Calculated properties

Task: estimate the DFT (r2SCAN) result for the calcium lead telluride CaPbTe$_{2}$ (space group No. 166).
Answer: electron effective mass m* 0.23 m_e

Q: What does DFT-PBEsol give for the cesium magnesium cadmium arsenide CsMg$_{2}$Cd$_{2}$As$_{3}$ (space group No. 47)?
A: The electron effective mass m* is 0.09 m_e.

Task: estimate the r²SCAN+rVV10 result for P$_{2}$Se$_{3}$ (space group No. 164) (remark: doubtful: the gap is so narrow that the bands may be inverted).
Answer: electron effective mass m* 0.10 m_e

Task: estimate the r²SCAN+D3(BJ)-ATM result for BiAlSb$_{2}$S$_{6}$ (space group No. 160) (remark: doubtful).
Answer: electron effective mass m* 0.29 m_e

Task: estimate the vdW-DF-C09 result for the magnesium mercury zinc telluride MgHg$_{2}$Zn$_{2}$Te$_{5}$ (space group No. 119).
Answer: electron effective mass m* 0.05 m_e

Task: estimate the DFT (LDA) result for Na2CaGeCl6 (space group R3) (remark: doubtful).
Answer: electron effective mass m* 1.41 m_e

Task: estimate the DFT-PBEsol result for the lutetium titanium tantalum oxide LuTi$_{2}$TaO$_{8}$ (space group No. 119).
Answer: electron effective mass m* 1.03 m_e

Task: estimate the TM result for the barium platinum selenide Ba$_{2}$PtSe (space group No. 123) (remark: doubtful).
Answer: electron effective mass m* 0.25 m_e

Task: estimate the DFT (r2SCAN) result for Ag2Zn2In2Se3S3 (space group P1).
Answer: electron effective mass m* 0.12 m_e

Q: What does hybrid DFT (HSE06) give for the rubidium strontium bismuth bromide RbSrBiBr$_{6}$ (space group No. 149)?
A: The electron effective mass m* is 1.06 m_e.

Task: estimate the TASK result for the magnesium scandium tin nitride MgSc$_{2}$SnN$_{4}$ (space group No. 121).
Answer: electron effective mass m* 0.40 m_e

Task: estimate the r²SCAN+rVV10 result for the cadmium niobium sulfide Cd$_{2}$Nb$_{2}$S$_{7}$ (space group No. 12).
Answer: electron effective mass m* 0.39 m_e

Q: What does mTASK give for Al$_{2}$S$_{2}$Se (space group No. 44)?
A: The electron effective mass m* is 0.41 m_e.

Q: What does HISS give for the indium gallium aluminum phosphide InGa$_{4}$AlP$_{6}$ (space group No. 156)?
A: The electron effective mass m* is 0.37 m_e.

Q: What does DFT (LDA) give for Be2SSe (space group I-42d) (remark: doubtful)?
A: The electron effective mass m* is 0.34 m_e.

Q: What does DFT (r2SCAN) give for CsBeCl3 (space group Cmc21)?
A: The electron effective mass m* is 0.44 m_e.

Q: What does MS0 give for the potassium thallium indium fluoride KTlIn$_{2}$F$_{4}$ (space group No. 6)?
A: The electron effective mass m* is 0.52 m_e.

Task: estimate the DFT (r2SCAN) result for the magnesium cadmium telluride MgCd$_{4}$Te$_{5}$ (space group No. 44).
Answer: electron effective mass m* 0.12 m_e

Task: estimate the DFT (r2SCAN) result for Na$_{3}$GaP$_{2}$O$_{8}$ (space group No. 12).
Answer: electron effective mass m* 0.49 m_e

Q: What does PBEsol+D3(BJ)+SOC give for HfTeCl$_{2}$ (space group No. 160)?
A: The electron effective mass m* is 0.50 m_e.

Q: What does DFT-PBEsol give for the potassium beryllium antimonide KBeSb (space group No. 194)?
A: The electron effective mass m* is 0.46 m_e.

Q: What does rVV10 give for SiGeS$_{4}$ (space group No. 4)?
A: The electron effective mass m* is 0.90 m_e.

Q: What does DFT-PBEsol give for CdZn$_{3}$TeSe$_{3}$ (space group No. 6)?
A: The electron effective mass m* is 0.08 m_e.

Task: estimate the vdW-DF result for the cesium rubidium sulfide CsRbS (space group No. 166).
Answer: electron effective mass m* 0.37 m_e